First-principles data

The (100) surface of NaAsS2 (space group C2/c) (13.2 Å film) was studied in r2SCAN+rVV10, where its electron affinity (EA) equals 3.46 eV. Within DFT (r2SCAN), a (100) film of InAl2P2As (about 8 Å thick (on the ordered crystal's own axes), with Sb for the outermost As) is found to have an electron affinity (EA) of 4.15 eV. A nanosheet of Bi2OS2 (space group C2/m) (layer number N = 1) was studied in DFT (LDA), where its electron affinity (EA) equals 3.66 eV. The (101) surface of scheelite-type ScVO4 (space group I41/a) (8.8 Å film) was studied in hybrid DFT (HSE06), where its electron affinity (EA) equals 3.09 eV. A nanosheet of UO2F2 (space group R-3m) (4 layers thick) was studied in HISS, where its electron affinity (EA) equals 4.77 eV. A (110)-cut slab of PbO2 (approx. thickness 9 Å, Se instead of the outermost O) was studied in DFT (r2SCAN), where its electron affinity (EA) equals 5.80 eV. A (100)-oriented surface of AuTlS2 (space group P4/mbm) (14.8 Å thick layer) was studied in vdW-DF-cx, where its electron affinity (EA) equals 5.00 eV. Within SCAN+rVV10, the (001) surface of Sc2MoO6 (space group P42/mnm) (9.3 Å film) is found to have an electron affinity (EA) of 2.66 eV. The (100) surface of Li3ClI2 (space group Imm2) (8.6 Å film) was studied in revTPSS, where its electron affinity (EA) equals 1.74 eV. Within GAM, a (010)-oriented surface of Tl2Se3 (space group C2/c) (12.6 Å thick layer) is found to have an electron affinity (EA) of 3.63 eV. Within DFT (PBEsol), a neutral sulfur-on-molybdenum antisite defect (S_Mo) in a sheet of ordered W0.5Mo0.5S2 (supercell of 24 atoms) is found to have an electron affinity (EA) of 4.97 eV. A (11-20)-oriented surface of In5NAs3Sb (space group R3m) (8.4 Å thick layer) was studied in SG4, where its electron affinity (EA) equals 4.25 eV. The (010) surface of Cu2CdSiSSe3 (space group Cm) (11.9 Å film) was studied in N12-SX, where its electron affinity (EA) equals 3.87 eV. Within DFT (LDA), the (010) surface of Ge3SSeTe (space group Cm) (5.9 Å film) is found to have an electron affinity (EA) of 4.47 eV. Within hybrid DFT (HSE06), a (110)-oriented surface of FrRbMnF6 (space group F-43m) (9.4 Å thick layer) is found to have an electron affinity (EA) of 3.81 eV. A (10-10)-oriented surface of KFeMo2O8 (space group P-3m1) (14.8 Å thick layer) was studied in hybrid DFT (HSE06), where its electron affinity (EA) equals 4.12 eV. A nanosheet of Pt3PdSe8 (space group R-3m) (layer number N = 1) was studied in r2SCAN+D3(BJ)-ATM, where its electron affinity (EA) equals 4.83 eV. Within hybrid DFT (HSE06), a (11-20)-oriented surface of LaLuO3 (space group P3m1) (5.6 Å thick layer) is found to have an electron affinity (EA) of 1.32 eV. Within DFT (PBEsol), a (100)-oriented surface of BaCuBSe3 (space group C2/m) (5.1 Å thick layer) is found to have an electron affinity (EA) of 3.12 eV. Within rVV10, a nanosheet of ScTeI (space group P3m1) (layer number N = 1) (remark: doubtful) is found to have an electron affinity (EA) of 3.86 eV. A nanosheet of Sn3Se3S was studied in DFT (r2SCAN), where its electron affinity (EA) equals 4.68 eV. A (100)-oriented surface of Ni2Ge3O8 (space group C2/m) (4.7 Å thick layer) was studied in DFT (LDA), where its electron affinity (EA) equals 5.31 eV. A (11-20)-oriented surface of Mg2CdZnSe4 (space group P3m1) (10.4 Å thick layer) was studied in DFT (PBEsol), where its electron affinity (EA) equals 3.88 eV. Within DFT (r2SCAN), the (11-20) surface of BaTa2O6 (space group P-31m) (10.7 Å film) is found to have an electron affinity (EA) of 2.89 eV. Within DFT (PBEsol), a (010)-oriented surface of CaMg2S3 (space group Immm) (13.5 Å thick layer) is found to have an electron affinity (EA) of 2.13 eV. Within rVV10, a sheet of HfS2 (space group R-3m) (1 layer) is found to have an electron affinity (EA) of 5.21 eV. A (010)-oriented surface of K2HgCl4 (space group C2/m) (8.3 Å thick layer) was studied in hybrid DFT (HSE06), where its electron affinity (EA) equals 2.88 eV. Within HSEsol, a (010)-oriented surface of Sr2UCu2S5 (space group C2/m) (7.8 Å thick layer) is found to have an electron affinity (EA) of 3.79 eV. The (001) surface of GaNbO4 (space group P2/c) (7.4 Å film) was studied in r2SCAN+D3(BJ)-ATM, where its electron affinity (EA) equals 3.96 eV. Within r2SCAN+rVV10, a sheet of TlF (space group Pbcm) (1 layer) is found to have an electron affinity (EA) of 2.11 eV. Within hybrid DFT (HSE06), a (111)-cut slab of Cs2MnBr6 (~12 Å thick, indexed on the ordered crystal's axes) is found to have an electron affinity (EA) of 5.31 eV. Within DFT (r2SCAN), a (11-20)-oriented surface of β-SrCN2 (7.9 Å thick layer) is found to have an electron affinity (EA) of 1.20 eV.